Computed values

Crystal, Symmetry, System, Theory, Result, measured
triclinic Fe2HfSe4, "P-1, triclinic", -, r²SCAN+rVV10, density ρ 6.25 g/cm3; energy relative to the most stable decomposition products 16 meV atom⁻¹; atomisation energy per atom 4.77 eV atom⁻¹, -
tetragonal IrV2O7, "I4/mcm, tetragonal", -, r²SCAN+rVV10, density ρ 5.64 g/cm3; energy relative to the most stable decomposition products 262 meV atom⁻¹; atomisation energy per atom 5.53 eV atom⁻¹; electronic DOS g(EF) 0.25 per eV per atom, -
orthorhombic Ba2ZnP2, "Ibam, orthorhombic", -, r²SCAN, density ρ 4.65 g/cm3; energy relative to the most stable decomposition products -53 meV atom⁻¹; atomisation energy per atom 3.57 eV atom⁻¹, -
triclinic SrCuC, "P-1, triclinic", -, r²SCAN, density ρ 4.96 g/cm3; energy relative to the most stable decomposition products 68 meV atom⁻¹; atomisation energy per atom 4.49 eV atom⁻¹; electronic DOS g(EF) 0.24 per eV per atom, -
monoclinic Sc2SnTe5, "Cm, monoclinic", NSP calculation, r²SCAN+rVV10, density ρ 5.72 g/cm3; atomisation energy per atom 4.01 eV atom⁻¹; electronic DOS g(EF) 0.169 per eV per atom, -
orthorhombic Ti2SiN4, "Pmma, orthorhombic", -, r²SCAN+rVV10, density ρ 4.28 g/cm3; energy relative to the most stable decomposition products 81 meV atom⁻¹; atomisation energy per atom 6.38 eV atom⁻¹; electronic DOS g(EF) 0.08 per eV per atom, -
cubic Hf4Ni5Sn4, "P-43m, cubic", -, r²SCAN, density ρ 10.73 g/cm3; energy relative to the most stable decomposition products 61 meV atom⁻¹; atomisation energy per atom 5.33 eV atom⁻¹; electronic DOS g(EF) 0.31 per eV per atom, -
Ag2TaSbO6, Pbca, -, r²SCAN+rVV10, density ρ 8.03 g/cm3; energy relative to the most stable decomposition products 13 meV atom⁻¹; atomisation energy per atom 5.18 eV atom⁻¹, -
monoclinic SrFe2O4, "P21, monoclinic", -, r²SCAN+U, density ρ 4.20 g/cm3; energy relative to the most stable decomposition products 8 meV atom⁻¹, -
LiBa4MnWTeO12, P-3m1, -, r²SCAN+U, density ρ 6.57 g/cm3; energy relative to the most stable decomposition products 4 meV atom⁻¹, -
tetragonal Tl2MgSnTe4, "P4/nbm, tetragonal", -, r²SCAN+rVV10, density ρ 6.75 g/cm3; energy relative to the most stable decomposition products 10 meV atom⁻¹; atomisation energy per atom 2.97 eV atom⁻¹, -
triclinic BiRuO5, "P-1, triclinic", NSP calculation, r²SCAN+rVV10, density ρ 7.54 g/cm3; atomisation energy per atom 4.33 eV atom⁻¹; electronic DOS g(EF) 0.582 per eV per atom, -
monoclinic BaCr2RuO6, "C2/m, monoclinic", -, r²SCAN+U, density ρ 6.27 g/cm3; energy relative to the most stable decomposition products 48 meV atom⁻¹; electronic DOS g(EF) 0.09 per eV per atom, -
monoclinic Ba2CuO2(BO3), "C2/m, monoclinic", -, r²SCAN, density ρ 4.92 g/cm3; energy relative to the most stable decomposition products 34 meV atom⁻¹; atomisation energy per atom 5.53 eV atom⁻¹, -
Gd2Ni2O5, P21/m, -, r²SCAN, density ρ 7.94 g/cm3; energy relative to the most stable decomposition products 84 meV atom⁻¹; atomisation energy per atom 6.01 eV atom⁻¹, -
tetragonal PrMn2GeSi, "I4mm, tetragonal", -, r²SCAN, density ρ 6.26 g/cm3; energy relative to the most stable decomposition products 2 meV atom⁻¹; electronic DOS g(EF) 0.48 per eV per atom, -
orthorhombic FeSn2Ge, "Cmcm, orthorhombic", -, r²SCAN, density ρ 6.07 g/cm3; energy relative to the most stable decomposition products 96 meV atom⁻¹; atomisation energy per atom 3.70 eV atom⁻¹; electronic DOS g(EF) 0.23 per eV per atom, -
monoclinic CaCoCrVSe6, "Cm, monoclinic", -, r²SCAN, density ρ 4.92 g/cm3; energy relative to the most stable decomposition products 71 meV atom⁻¹; atomisation energy per atom 3.97 eV atom⁻¹; electronic DOS g(EF) 0.39 per eV per atom, -
rhombohedral Hf2VN4, "R3m, rhombohedral", -, r²SCAN, density ρ 9.46 g/cm3; energy relative to the most stable decomposition products 80 meV atom⁻¹; atomisation energy per atom 6.78 eV atom⁻¹; electronic DOS g(EF) 0.37 per eV per atom, -
Ba3Fe4Ru2Ge6, I4/mmm, -, r²SCAN, density ρ 6.55 g/cm3; atomisation energy per atom 4.37 eV atom⁻¹; electronic DOS g(EF) 0.248 per eV per atom, -
orthorhombic Ca3CrO4, "Pmmm, orthorhombic", -, r²SCAN, density ρ 3.74 g/cm3; energy relative to the most stable decomposition products 81 meV atom⁻¹; atomisation energy per atom 5.50 eV atom⁻¹, -
CaAg2VO4, P-1, -, r²SCAN+U, density ρ 5.27 g/cm3; energy relative to the most stable decomposition products 29 meV atom⁻¹; electronic DOS g(EF) 0.03 per eV per atom, -
monoclinic Al2Se3, "C2/m, monoclinic", NSP calculation, r²SCAN+rVV10, density ρ 3.65 g/cm3; atomisation energy per atom 4.07 eV atom⁻¹, Al2Se3 (phase not stated): cohesive energy 3.93 eV per atom (heats of formation); Al2Se3 (α): density 3.91 g/cm³
triclinic Ga2SiO3, "P1, triclinic", -, r²SCAN, density ρ 4.08 g/cm3; energy relative to the most stable decomposition products 70 meV atom⁻¹; atomisation energy per atom 5.18 eV atom⁻¹; electronic DOS g(EF) 0.06 per eV per atom, -
BeCdSn2As4, I-42m, -, r²SCAN+rVV10, density ρ 5.53 g/cm3; energy relative to the most stable decomposition products 10 meV atom⁻¹; atomisation energy per atom 3.26 eV atom⁻¹, -
WCu3, P-1, -, r²SCAN, density ρ 12.20 g/cm3; energy relative to the most stable decomposition products 66 meV atom⁻¹; atomisation energy per atom 4.85 eV atom⁻¹; electronic DOS g(EF) 0.34 per eV per atom, -
hexagonal CmCoGa, "P-62m, hexagonal", -, r²SCAN, density ρ 11.49 g/cm3; energy relative to the most stable decomposition products 99 meV atom⁻¹; atomisation energy per atom 4.08 eV atom⁻¹; electronic DOS g(EF) 0.89 per eV per atom, -
RuIrTeO6, P21, -, r²SCAN+rVV10, density ρ 8.18 g/cm3; energy relative to the most stable decomposition products 38 meV atom⁻¹; atomisation energy per atom 4.85 eV atom⁻¹; electronic DOS g(EF) 0.15 per eV per atom, -
monoclinic Sc3Se5, "C2/m, monoclinic", -, r²SCAN+rVV10, density ρ 4.59 g/cm3; energy relative to the most stable decomposition products 39 meV atom⁻¹; atomisation energy per atom 5.08 eV atom⁻¹, -
monoclinic FePdSnGeS4, "P21/c, monoclinic", -, r²SCAN+rVV10, density ρ 5.63 g/cm3; energy relative to the most stable decomposition products 64 meV atom⁻¹; atomisation energy per atom 4.12 eV atom⁻¹, -
La2MgO4, Pnma, -, r²SCAN, density ρ 5.18 g/cm3; atomisation energy per atom 6.28 eV atom⁻¹, -
Ti2MnIr, P4/mmm, -, r²SCAN, density ρ 10.20 g/cm3; atomisation energy per atom 5.58 eV atom⁻¹; electronic DOS g(EF) 0.201 per eV per atom, -